Simulation summary

formula; symmetry; system; lab value; theory; remark; result
LaInSe₂; R3m, no. 160; -; -; r2SCAN; -; volume 32 Å³ per atom
Li₂CdSiSe₃Te; Cm, no. 8; -; -; r2SCAN; -; E_form -0.9 eV per atom
Hf₂GaSi₃; R-3m, no. 166; -; -; r2SCAN; -; E_form -0.1 eV per atom
MgTiIrZn; F-43m, no. 216; -; -; r2SCAN; -; E_form -0.5 eV per atom
Ge₅Sb₃; Pm-3m, no. 221; -; -; LAK; -; E_form 0.4 eV per atom
Cs₂NiBr₅; I4mm, no. 107; -; -; MS1; -; total magnetic moment per atom 0.1 μB per atom
zinc-blende aluminum arsenide; F-43m, no. 216; external pressure of 6 GPa; AlAs (F-43m) at ambient pressure: smallest direct gap 3.13 eV; GW (G0W0@PBE); -; calculated E_g (direct) 3.585 eV
IrRuPt₂O₈; Immm, no. 71; -; -; PBEsol; -; DOS within ~0.4 eV of E_F 0.510 states/eV per atom
ordered FrBr₀.₇₅I₀.₂₅; Cmmm, no. 65; -; -; LC-ωPBE; -; min. optical phonon freq. at Γ (imag. as negative) 18.47 1/cm
HgAl₄As₄S; R3m, no. 160; -; -; HISS; -; "calculated E_g (direct) 2.474 eV; hole effective mass m_h* harmonically averaged over directions 0.280 m₀"
Ta₆WPt; I4/mmm, no. 139; -; -; HSE06; -; "DOS within ~0.2 eV of E_F 0.493 states/eV per atom; shear modulus (VRH average) 95.23 GPa; VRH Young's modulus 251.7 GPa; c11 383.4 GPa; c12 164.7 GPa; c13 184.6 GPa"
HfNbCu; P4/nmm, no. 129; at the lattice parameters of HfMoCu; -; HSE06; -; DOS within ~0.2 eV of E_F 0.623 states/eV per atom
strontium aluminum tantalate; C2/m, no. 12; -; -; PBEsol; -; calculated band gap 3.6 eV
MgHfGeO₅; Cmc2₁, no. 36; -; -; MACE-MPA-0 (machine-learned potential); -; volume 12 Å³ per atom
strontium magnesium fluoride; I4₁/a, no. 88; -; -; PBEsol; -; static dielectric constant 11
ordered CsLiMg₀.₅Zn₀.₅S₂; C222, no. 21; -; -; AM05; doubtful: it includes the strain energy of another functional's geometry; formation energy referenced to the I-4m2 phases of CsLiMgS₂ and CsLiZnS₂ 2.664 meV/atom